We ran scalar-relativistic Hartree-Fock on a single gas-phase pair of neutral C and Si atoms (lowest-energy electronic solution found, classical scattering integral over the repulsive part of the pair potential, energy as E$_{CM}$) (remark: not checked against measurements) and found that its momentum transfer cross-section σ$_{mt}$ at a collision energy of 100 eV is 1.85 Å², its momentum transfer cross-section σ$_{mt}$ at a collision energy of 300 eV is 0.907 Å², its momentum transfer cross-section σ$_{mt}$ at a collision energy of 1000 eV is 0.376 Å² and its momentum transfer cross-section σ$_{mt}$ at a collision energy of 3000 eV is 0.136 Å². We ran scalar-relativistic PBE0 on an isolated pair of neutral Kr atoms (lowest electronic state found, classical scattering by the repulsive part of the potential, by centre-of-mass energy) (remark: the same calculation in r2SCAN missed its lab check on noble gases' repulsion below 80 eV) and found that its momentum transfer cross-section σ$_{mt}$ at a collision energy of 100 eV is 5.15 Å², its momentum transfer cross-section σ$_{mt}$ at a collision energy of 300 eV is 2.95 Å², its momentum transfer cross-section σ$_{mt}$ at a collision energy of 1000 eV is 1.51 Å² and its momentum transfer cross-section σ$_{mt}$ at a collision energy of 3000 eV is 0.789 Å². We ran scalar-relativistic MP2 on a single gas-phase pair of neutral Sc and Co atoms (lowest-energy electronic solution found, classical scattering integral over the repulsive part of the pair potential, energy as E$_{CM}$) (remark: not checked against measurements; far from CCSD(T), as second order isn't enough) and found that its momentum transfer cross-section σ$_{mt}$ at a collision energy of 100 eV is 2.83 Å², its momentum transfer cross-section σ$_{mt}$ at a collision energy of 300 eV is 1.79 Å², its momentum transfer cross-section σ$_{mt}$ at a collision energy of 1000 eV is 0.993 Å² and its momentum transfer cross-section σ$_{mt}$ at a collision energy of 3000 eV is 0.497 Å². We ran scalar-relativistic CCSD(T) on a single gas-phase pair of neutral Rb and Tl atoms (lowest-energy electronic solution found, classical scattering integral over the repulsive part of the pair potential, energy as E$_{CM}$) (remark: not checked against measurements) and found that its momentum transfer cross-section σ$_{mt}$ at a collision energy of 100 eV is 5.60 Å², its momentum transfer cross-section σ$_{mt}$ at a collision energy of 300 eV is 3.51 Å², its momentum transfer cross-section σ$_{mt}$ at a collision energy of 1000 eV is 2.00 Å² and its momentum transfer cross-section σ$_{mt}$ at a collision energy of 3000 eV is 1.09 Å². We ran scalar-relativistic LDA on an isolated pair of neutral Cs and Os atoms (lowest electronic state found, classical scattering by the repulsive part of the potential, by centre-of-mass energy) (remark: not checked against measurements) and found that its momentum transfer cross-section σ$_{mt}$ at a collision energy of 100 eV is 5.66 Å², its momentum transfer cross-section σ$_{mt}$ at a collision energy of 300 eV is 3.78 Å², its momentum transfer cross-section σ$_{mt}$ at a collision energy of 1000 eV is 2.21 Å² and its momentum transfer cross-section σ$_{mt}$ at a collision energy of 3000 eV is 1.24 Å². We ran scalar-relativistic r²SCAN on an isolated pair of neutral Cs and Hf atoms (lowest electronic state found, classical scattering by the repulsive part of the potential, by centre-of-mass energy) (remark: not checked against measurements) and found that its momentum transfer cross-section σ$_{mt}$ at a collision energy of 100 eV is 5.98 Å², its momentum transfer cross-section σ$_{mt}$ at a collision energy of 300 eV is 3.77 Å², its momentum transfer cross-section σ$_{mt}$ at a collision energy of 1000 eV is 2.12 Å² and its momentum transfer cross-section σ$_{mt}$ at a collision energy of 3000 eV is 1.19 Å². When a single gas-phase pair of neutral Li and Os atoms (lowest-energy electronic solution found, classical scattering integral over the repulsive part of the pair potential, energy as E$_{CM}$) is calculated with scalar-relativistic PBE0 (remark: not checked against measurements), the momentum transfer cross-section σ$_{mt}$ at a collision energy of 100 eV is 2.07 Å², the momentum transfer cross-section σ$_{mt}$ at a collision energy of 300 eV is 1.14 Å², the momentum transfer cross-section σ$_{mt}$ at a collision energy of 1000 eV is 0.523 Å² and the momentum transfer cross-section σ$_{mt}$ at a collision energy of 3000 eV is 0.222 Å². We ran scalar-relativistic PBE0 on a single gas-phase pair of neutral F and Rh atoms (lowest-energy electronic solution found, classical scattering integral over the repulsive part of the pair potential, energy as E$_{CM}$) (remark: not checked against measurements) and found that its momentum transfer cross-section σ$_{mt}$ at a collision energy of 100 eV is 2.77 Å², its momentum transfer cross-section σ$_{mt}$ at a collision energy of 300 eV is 1.67 Å², its momentum transfer cross-section σ$_{mt}$ at a collision energy of 1000 eV is 0.868 Å² and its momentum transfer cross-section σ$_{mt}$ at a collision energy of 3000 eV is 0.404 Å². When a single gas-phase pair of neutral He and O atoms (lowest-energy electronic solution found, classical scattering integral over the repulsive part of the pair potential, energy as E$_{CM}$) is calculated with scalar-relativistic MP2 (remark: not checked against measurements), the momentum transfer cross-section σ$_{mt}$ at a collision energy of 100 eV is 0.544 Å², the momentum transfer cross-section σ$_{mt}$ at a collision energy of 300 eV is 0.257 Å², the momentum transfer cross-section σ$_{mt}$ at a collision energy of 1000 eV is 0.0831 Å² and the momentum transfer cross-section σ$_{mt}$ at a collision energy of 3000 eV is 0.0214 Å². We ran scalar-relativistic PBE0 on an isolated pair of neutral Br and Mo atoms (lowest electronic state found, classical scattering by the repulsive part of the potential, by centre-of-mass energy) (remark: not checked against measurements) and found that its momentum transfer cross-section σ$_{mt}$ at a collision energy of 100 eV is 4.73 Å², its momentum transfer cross-section σ$_{mt}$ at a collision energy of 300 eV is 2.96 Å², its momentum transfer cross-section σ$_{mt}$ at a collision energy of 1000 eV is 1.57 Å² and its momentum transfer cross-section σ$_{mt}$ at a collision energy of 3000 eV is 0.828 Å². We ran scalar-relativistic MP2 on a single gas-phase pair of neutral O and Te atoms (lowest-energy electronic solution found, classical scattering integral over the repulsive part of the pair potential, energy as E$_{CM}$) (remark: not checked against measurements) and found that its momentum transfer cross-section σ$_{mt}$ at a collision energy of 100 eV is 3.15 Å², its momentum transfer cross-section σ$_{mt}$ at a collision energy of 300 eV is 1.88 Å², its momentum transfer cross-section σ$_{mt}$ at a collision energy of 1000 eV is 0.914 Å² and its momentum transfer cross-section σ$_{mt}$ at a collision energy of 3000 eV is 0.416 Å². When a single gas-phase pair of neutral C and Cr atoms (lowest-energy electronic solution found, classical scattering integral over the repulsive part of the pair potential, energy as E$_{CM}$) is calculated with scalar-relativistic CCSD(T) (remark: not checked against measurements), the momentum transfer cross-section σ$_{mt}$ at a collision energy of 100 eV is 1.84 Å², the momentum transfer cross-section σ$_{mt}$ at a collision energy of 300 eV is 1.08 Å², the momentum transfer cross-section σ$_{mt}$ at a collision energy of 1000 eV is 0.483 Å² and the momentum transfer cross-section σ$_{mt}$ at a collision energy of 3000 eV is 0.194 Å². We ran scalar-relativistic PBE0 on a single gas-phase pair of neutral Pb and Bi atoms (lowest-energy electronic solution found, classical scattering integral over the repulsive part of the pair potential, energy as E$_{CM}$) (remark: not checked against measurements) and found that its momentum transfer cross-section σ$_{mt}$ at a collision energy of 100 eV is 6.44 Å², its momentum transfer cross-section σ$_{mt}$ at a collision energy of 300 eV is 4.33 Å², its momentum transfer cross-section σ$_{mt}$ at a collision energy of 1000 eV is 2.58 Å² and its momentum transfer cross-section σ$_{mt}$ at a collision energy of 3000 eV is 1.48 Å². When an isolated pair of neutral O and P atoms (lowest electronic state found, classical scattering by the repulsive part of the potential, by centre-of-mass energy) is calculated with scalar-relativistic r²SCAN (remark: not checked against measurements), the momentum transfer cross-section σ$_{mt}$ at a collision energy of 100 eV is 2.01 Å², the momentum transfer cross-section σ$_{mt}$ at a collision energy of 300 eV is 1.13 Å², the momentum transfer cross-section σ$_{mt}$ at a collision energy of 1000 eV is 0.463 Å² and the momentum transfer cross-section σ$_{mt}$ at a collision energy of 3000 eV is 0.183 Å². We ran scalar-relativistic ωB97M-V on a single gas-phase pair of neutral As and Zr atoms (lowest-energy electronic solution found, classical scattering integral over the repulsive part of the pair potential, energy as E$_{CM}$) (remark: not checked against measurements) and found that its momentum transfer cross-section σ$_{mt}$ at a collision energy of 100 eV is 4.54 Å², its momentum transfer cross-section σ$_{mt}$ at a collision energy of 300 eV is 2.78 Å², its momentum transfer cross-section σ$_{mt}$ at a collision energy of 1000 eV is 1.48 Å² and its momentum transfer cross-section σ$_{mt}$ at a collision energy of 3000 eV is 0.789 Å². When an isolated pair of neutral V and Ba atoms (lowest electronic state found, classical scattering by the repulsive part of the potential, by centre-of-mass energy) is calculated with scalar-relativistic LDA (remark: not checked against measurements), the momentum transfer cross-section σ$_{mt}$ at a collision energy of 100 eV is 4.50 Å², the momentum transfer cross-section σ$_{mt}$ at a collision energy of 300 eV is 2.80 Å², the momentum transfer cross-section σ$_{mt}$ at a collision energy of 1000 eV is 1.48 Å² and the momentum transfer cross-section σ$_{mt}$ at a collision energy of 3000 eV is 0.772 Å². We ran scalar-relativistic Hartree-Fock on a single gas-phase pair of neutral O and Kr atoms (lowest-energy electronic solution found, classical scattering integral over the repulsive part of the pair potential, energy as E$_{CM}$) (remark: not checked against measurements) and found that its momentum transfer cross-section σ$_{mt}$ at a collision energy of 100 eV is 2.61 Å², its momentum transfer cross-section σ$_{mt}$ at a collision energy of 300 eV is 1.58 Å², its momentum transfer cross-section σ$_{mt}$ at a collision energy of 1000 eV is 0.744 Å² and its momentum transfer cross-section σ$_{mt}$ at a collision energy of 3000 eV is 0.329 Å². When a single gas-phase pair of neutral Cd and Cs atoms (lowest-energy electronic solution found, classical scattering integral over the repulsive part of the pair potential, energy as E$_{CM}$) is calculated with scalar-relativistic ωB97M-V (remark: not checked against measurements), the momentum transfer cross-section σ$_{mt}$ at a collision energy of 100 eV is 5.72 Å², the momentum transfer cross-section σ$_{mt}$ at a collision energy of 300 eV is 3.66 Å², the momentum transfer cross-section σ$_{mt}$ at a collision energy of 1000 eV is 2.09 Å² and the momentum transfer cross-section σ$_{mt}$ at a collision energy of 3000 eV is 1.12 Å². When a single gas-phase pair of neutral Ti and Tl atoms (lowest-energy electronic solution found, classical scattering integral over the repulsive part of the pair potential, energy as E$_{CM}$) is calculated with scalar-relativistic CCSD(T) (remark: not checked against measurements), the momentum transfer cross-section σ$_{mt}$ at a collision energy of 100 eV is 4.84 Å². We ran scalar-relativistic CCSD(T) on an isolated pair of neutral Cr and Se atoms (lowest electronic state found, classical scattering by the repulsive part of the potential, by centre-of-mass energy) (remark: not checked against measurements) and found that its momentum transfer cross-section σ$_{mt}$ at a collision energy of 100 eV is 3.82 Å², its momentum transfer cross-section σ$_{mt}$ at a collision energy of 300 eV is 2.35 Å² and its momentum transfer cross-section σ$_{mt}$ at a collision energy of 1000 eV is 1.21 Å². We ran scalar-relativistic ωB97M-V on an isolated pair of neutral B and Mo atoms (lowest electronic state found, classical scattering by the repulsive part of the potential, by centre-of-mass energy) (remark: not checked against measurements) and found that its momentum transfer cross-section σ$_{mt}$ at a collision energy of 100 eV is 2.34 Å², its momentum transfer cross-section σ$_{mt}$ at a collision energy of 300 eV is 1.34 Å², its momentum transfer cross-section σ$_{mt}$ at a collision energy of 1000 eV is 0.609 Å² and its momentum transfer cross-section σ$_{mt}$ at a collision energy of 3000 eV is 0.260 Å². When an isolated pair of neutral Rh and Re atoms (lowest electronic state found, classical scattering by the repulsive part of the potential, by centre-of-mass energy) is calculated with scalar-relativistic ωB97M-V (remark: not checked against measurements), the momentum transfer cross-section σ$_{mt}$ at a collision energy of 100 eV is 4.80 Å², the momentum transfer cross-section σ$_{mt}$ at a collision energy of 300 eV is 3.28 Å², the momentum transfer cross-section σ$_{mt}$ at a collision energy of 1000 eV is 1.97 Å² and the momentum transfer cross-section σ$_{mt}$ at a collision energy of 3000 eV is 1.12 Å². When a single gas-phase pair of neutral Ne and Ru atoms (lowest-energy electronic solution found, classical scattering integral over the repulsive part of the pair potential, energy as E$_{CM}$) is calculated with scalar-relativistic PBE0 (remark: not checked against measurements), the momentum transfer cross-section σ$_{mt}$ at a collision energy of 100 eV is 3.11 Å², the momentum transfer cross-section σ$_{mt}$ at a collision energy of 300 eV is 1.80 Å², the momentum transfer cross-section σ$_{mt}$ at a collision energy of 1000 eV is 0.914 Å² and the momentum transfer cross-section σ$_{mt}$ at a collision energy of 3000 eV is 0.429 Å². We ran scalar-relativistic LDA on a single gas-phase pair of neutral Tc and In atoms (lowest-energy electronic solution found, classical scattering integral over the repulsive part of the pair potential, energy as E$_{CM}$) (remark: not checked against measurements) and found that its momentum transfer cross-section σ$_{mt}$ at a collision energy of 100 eV is 5.13 Å², its momentum transfer cross-section σ$_{mt}$ at a collision energy of 300 eV is 3.26 Å², its momentum transfer cross-section σ$_{mt}$ at a collision energy of 1000 eV is 1.85 Å² and its momentum transfer cross-section σ$_{mt}$ at a collision energy of 3000 eV is 1.01 Å². When a single gas-phase pair of neutral Si and Co atoms (lowest-energy electronic solution found, classical scattering integral over the repulsive part of the pair potential, energy as E$_{CM}$) is calculated with scalar-relativistic r²SCAN (remark: not checked against measurements), the momentum transfer cross-section σ$_{mt}$ at a collision energy of 100 eV is 2.81 Å², the momentum transfer cross-section σ$_{mt}$ at a collision energy of 300 eV is 1.72 Å², the momentum transfer cross-section σ$_{mt}$ at a collision energy of 1000 eV is 0.849 Å² and the momentum transfer cross-section σ$_{mt}$ at a collision energy of 3000 eV is 0.391 Å². We ran scalar-relativistic PBE0 on an isolated pair of neutral Mg and Sn atoms (lowest electronic state found, classical scattering by the repulsive part of the potential, by centre-of-mass energy) (remark: not checked against measurements) and found that its momentum transfer cross-section σ$_{mt}$ at a collision energy of 100 eV is 3.77 Å², its momentum transfer cross-section σ$_{mt}$ at a collision energy of 300 eV is 2.27 Å², its momentum transfer cross-section σ$_{mt}$ at a collision energy of 1000 eV is 1.12 Å² and its momentum transfer cross-section σ$_{mt}$ at a collision energy of 3000 eV is 0.530 Å². We ran scalar-relativistic MP2 on a single gas-phase pair of neutral He and Te atoms (lowest-energy electronic solution found, classical scattering integral over the repulsive part of the pair potential, energy as E$_{CM}$) (remark: not checked against measurements) and found that its momentum transfer cross-section σ$_{mt}$ at a collision energy of 100 eV is 1.81 Å², its momentum transfer cross-section σ$_{mt}$ at a collision energy of 300 eV is 0.916 Å², its momentum transfer cross-section σ$_{mt}$ at a collision energy of 1000 eV is 0.369 Å² and its momentum transfer cross-section σ$_{mt}$ at a collision energy of 3000 eV is 0.138 Å². When a single gas-phase pair of neutral H and Si atoms (lowest-energy electronic solution found, classical scattering integral over the repulsive part of the pair potential, energy as E$_{CM}$) is calculated with scalar-relativistic CCSD(T) (remark: not checked against measurements), the momentum transfer cross-section σ$_{mt}$ at a collision energy of 100 eV is 0.697 Å², the momentum transfer cross-section σ$_{mt}$ at a collision energy of 300 eV is 0.246 Å² and the momentum transfer cross-section σ$_{mt}$ at a collision energy of 1000 eV is 0.0682 Å². We ran scalar-relativistic MP2 on a single gas-phase pair of neutral Mg and W atoms (lowest-energy electronic solution found, classical scattering integral over the repulsive part of the pair potential, energy as E$_{CM}$) (remark: not checked against measurements; less sure, as one determinant describes the pair poorly) and found that its momentum transfer cross-section σ$_{mt}$ at a collision energy of 300 eV is 2.25 Å², its momentum transfer cross-section σ$_{mt}$ at a collision energy of 1000 eV is 1.14 Å² and its momentum transfer cross-section σ$_{mt}$ at a collision energy of 3000 eV is 0.578 Å². When a single gas-phase pair of neutral Li and Ge atoms (lowest-energy electronic solution found, classical scattering integral over the repulsive part of the pair potential, energy as E$_{CM}$) is calculated with scalar-relativistic CCSD(T) (remark: not checked against measurements), the momentum transfer cross-section σ$_{mt}$ at a collision energy of 100 eV is 1.67 Å², the momentum transfer cross-section σ$_{mt}$ at a collision energy of 300 eV is 0.853 Å², the momentum transfer cross-section σ$_{mt}$ at a collision energy of 1000 eV is 0.335 Å² and the momentum transfer cross-section σ$_{mt}$ at a collision energy of 3000 eV is 0.127 Å². We ran scalar-relativistic MP2 on a single gas-phase pair of neutral Cl and La atoms (lowest-energy electronic solution found, classical scattering integral over the repulsive part of the pair potential, energy as E$_{CM}$) (remark: not checked against measurements) and found that its momentum transfer cross-section σ$_{mt}$ at a collision energy of 100 eV is 4.79 Å², its momentum transfer cross-section σ$_{mt}$ at a collision energy of 300 eV is 2.86 Å², its momentum transfer cross-section σ$_{mt}$ at a collision energy of 1000 eV is 1.40 Å² and its momentum transfer cross-section σ$_{mt}$ at a collision energy of 3000 eV is 0.682 Å². When a single gas-phase pair of neutral Ca and Ge atoms (lowest-energy electronic solution found, classical scattering integral over the repulsive part of the pair potential, energy as E$_{CM}$) is calculated with scalar-relativistic r²SCAN (remark: not checked against measurements), the momentum transfer cross-section σ$_{mt}$ at a collision energy of 100 eV is 3.78 Å², the momentum transfer cross-section σ$_{mt}$ at a collision energy of 300 eV is 2.21 Å², the momentum transfer cross-section σ$_{mt}$ at a collision energy of 1000 eV is 1.09 Å² and the momentum transfer cross-section σ$_{mt}$ at a collision energy of 3000 eV is 0.544 Å².